[RPBE] Ti substituting for Co at the Σ11 (113)[1-10] symmetric tilt grain boundary in fluorite CoSi2, 1.07 solute atoms per nm² (remark: not checked against measurements): segregation energy from the same sort of site in bulk CoSi₂ (negative if bound) at the most stable site = -1.10 eV